{"formula": "PbCdSSe", "sg": "P2/m", "xc": "PET-OMAD-S (machine-learned potential)", "bulk modulus [GPa]": 61}
{"formula": "MoTa2Nb4", "sg": "C2/m, no. 12", "case": "pressurized to 9 GPa", "xc": "PET-MAD-S 1.6 (machine-learned potential)", "volume [Å³/atom]": 17}
{"formula": "ZrSe3 (zirconium triselenide)", "sg": "Cmcm, no. 63", "case": "(010) plane strained biaxially by -2%", "xc": "HSE06+D3(BJ)", "computed smallest direct gap [eV]": 1.079}
{"formula": "ScTiFe2C", "sg": "P4/mmm", "xc": "PBEsol+DMFT", "largest lasting moment of a d shell in the paramagnet [μB]": 0.502, "largest instantaneous moment of a d shell [μB]": 1.840, "mass enhancement of the quasiparticles": 1.445}